Compound, Space group, Theory, "⟨d_NN⟩ (W site, 8-fold coordination) [angstrom]"
WMo5, "C2/m, #12", r²SCAN, 2.733